1. EuPb2Bi [P4/mmm]: r2SCAN+rVV10 reflectance (450 nm) 69 %, reflectance (550 nm) 75 %, reflectance (633 nm) 74 %, reflectance (650 nm) 74 %
2. SmNi2Sb2 [P4/nmm]: DFT (r2SCAN) colour CIELAB (L*) 77, colour CIELAB (a*) -1, colour CIELAB (b*) 4, colour CIELAB (C*) 4